Calculated properties

isolated slab with 6 metal-atom layers built from bulk P21/c ZrO₂ in the (001) orientation, with 2 HF taken up on each face per 27 Å² cell
functional: r2SCAN+rVV10
remark: not checked against measurements
interlayer separation Δz between cation planes 1 and 2 (plane 1 at the surface, two-face average): 2.625 Å
interlayer separation Δz between cation planes 2 and 3 (plane 1 at the surface, two-face average): 2.593 Å
interlayer separation Δz between cation planes 3 and 4 (plane 1 at the surface, two-face average): 2.600 Å

isolated slab with 5 metal-atom layers built from bulk P21/c Hf₀.₅Zr₀.₅O₂ in the (1̄11) orientation, Hf and Zr in alternate planes, with 1 × (O replaced by 2 F) on each face per 44 Å² cell
functional: r2SCAN+rVV10
remark: not checked against measurements
d_1,2 (cation layers numbered from the higher-E_vac surface): 3.123 Å
d_2,3 (cation layers numbered from the higher-E_vac surface): 3.147 Å
d_3,4 (cation layers numbered from the higher-E_vac surface): 3.149 Å
d_4,5 (cation layers numbered from the higher-E_vac surface): 3.138 Å

t-HfO₂ (100) slab in vacuum (P42/nmc, 8 cation layers), indexed on a 3.6 × 3.6 × 5.2 Å cell, 2×1 cell, bare
functional: r2SCAN+rVV10
remark: not checked against measurements; the film left that phase as it relaxed, and what it became depends on the search
interlayer separation Δz between cation planes 1 and 2 (plane 1 at the surface, two-face average): 1.161 Å
interlayer separation Δz between cation planes 2 and 3 (plane 1 at the surface, two-face average): 2.471 Å
interlayer separation Δz between cation planes 3 and 4 (plane 1 at the surface, two-face average): 1.303 Å
interlayer separation Δz between cation planes 4 and 5 (plane 1 at the surface, two-face average): 2.370 Å